Calculations on Mg4IrCu [I422, #97] (at 10 GPa) with vdW-DF3-opt2 yield a density of states within about 0.2 eV of the Fermi energy of 0.214 states/eV per atom.
With DFT (r2SCAN), we obtain for Cu2InScSe3S [P1, #1] (on the lattice of Cu2InAlSe3S) (remark: without LO-TO splitting) an ω_max(Γ) of 375 1/cm.
With DFT (PBEsol), we obtain for Ir2Ni2GeSi [P4mm, #99] a second-order elastic constant C33 of 391.0 GPa, a second-order elastic constant C44 of 46.20 GPa, a Poisson's ratio νH in the Hill approximation of 0.389, an isotropic aggregate VP of 4.977 km s⁻¹, a speed of sound (shear waves, polycrystal) of 2.122 km s⁻¹ and an elastic Debye temperature θD of 306.9 K.
Calculations on Na2SiTeO6 [R3, #146] with r2SCAN+D3(BJ) yield a calculated electronic band gap of 4.20 eV.
Calculations on Ca6SSe3Te2 [C2/m, #12] with PET-OMAD-S (machine-learned potential) yield a ΔEf of -1.92 eV/atom.
Calculations on KRuO3 [P21/m, #11] with DFT (r2SCAN) yield a ρ of 4.398 g/cm³, a mean NN distance of 2.025 angstrom, a length of lattice vector a of 6.668 angstrom, a lattice parameter b of 3.058 angstrom, a c lattice constant of 7.225 angstrom and a β (conventional cell) of 105.3 deg.
Calculations on Mg4RhAg [P4/mmm, #123] (at 3 GPa) with PET-OMAD-S (machine-learned potential) yield a min. optical phonon freq. at Γ (imag. as negative) of 72.49 1/cm.
With DFT (PBEsol), we obtain for Hf3Zn2In [P4/mmm, #123] an electrical resistivity at 300 K of 27.2 μΩ cm.
Calculations on NaBeSb [P-6m2] with DFT (r2SCAN) yield a calculated electronic band gap of 0.36 eV.
Calculations on SrMgZnSi2 [I-4m2, #119] with DFT (PBEsol) yield a bulk resistivity × MFP, basal plane of 29.77 10⁻¹⁶ Ω m², a ρ0 × λ (∥ c) of 31.80 10⁻¹⁶ Ω m², a Poisson's ratio νH in the Hill approximation of 0.229, an isotropic aggregate VP of 5.499 km s⁻¹, a speed of sound (shear waves, polycrystal) of 3.262 km s⁻¹ and an elastic Debye temperature θD of 395.0 K.
With rVV10, we obtain for ScGeSbTe4 [R3m, #160] (+3% biaxial strain in the (0001) plane) (remark: without LO-TO splitting) an ω_max(Γ) of 206 1/cm.
Calculations on Ga2Al3O8 [C2/m, #12] (+1% biaxial strain in the (010) plane) with hybrid DFT (HSE06) yield a density of states within about 0.4 eV of the Fermi energy of 0.296 states/eV per atom, an E_strain of 2.264 meV per atom and an average in-plane stress (σxx + σyy)/2 (tensile > 0) of 3.593 GPa.
With PBEsol+DMFT, we obtain for RhPdO2 delafossite a largest long-lived d-shell local moment in the paramagnetic state of 0.111 μB, a largest instantaneous d-shell magnetic moment of 1.032 μB and a quasiparticle mass renormalization of 1.290.
With hybrid DFT (HSE06), we obtain for epsilon-Ag3Sn [Pmmn, #59] (-2% biaxial strain in the (001) plane) a density of states within about 0.2 eV of the Fermi energy of 0.225 states/eV per atom, an E_strain of 6.120 meV per atom and an average in-plane stress (σxx + σyy)/2 (tensile > 0) of -2.738 GPa.
With PET-MAD-S 1.6 (machine-learned potential), we obtain for V2GaC MAX phase a volume per atom of 11.8 Å3/atom.
Calculations on NbWGe2Si2 [C2/m] with r2SCAN+D3(BJ)+SOC yield a density of states within about 0.2 eV of the Fermi energy of 0.260 states/eV per atom.
Calculations on Hf2N2S [P-3m1] with N12 yield a volume per atom of 13.6 Å3/atom.
Calculations on CaAuZn2Sn [I4mm, #107] (on the lattice of CaAuZn2Ge) with DFT (r2SCAN) yield a calculated electronic band gap of 0.00 eV.
Calculations on La4O4TeS [Cmmm, #65] (-0.8% biaxial strain in the (100) plane) with DFT (PBEsol) yield a static εr of 36.3.
With DFT (r2SCAN), we obtain for Nb6C2ON3 [Cm, #8] a ρ of 7.557 g/cm³, a mean NN distance of 2.088 angstrom, a length of lattice vector a of 10.56 angstrom, a lattice parameter b of 5.853 angstrom, a c lattice constant of 5.208 angstrom and a β (conventional cell) of 119.2 deg.
With DFT (PBEsol), we obtain for SnGe2Si2 [R3m, #160] a volume per atom of 23.8 Å3/atom.
With SevenNet-l3i5 (machine-learned potential), we obtain for CsKPbF6 [P312, #149] a volume per atom of 24.9 Å3/atom.
With DFT (PBEsol), we obtain for BaCdAl2Si [Imm2, #44] (remark: without LO-TO splitting) an ω_max(Γ) of 360 1/cm.
Calculations on La2AgCuSi2 [P-6m2, #187] with vdW-DF-cx yield a volume per atom of 22.1 Å3/atom.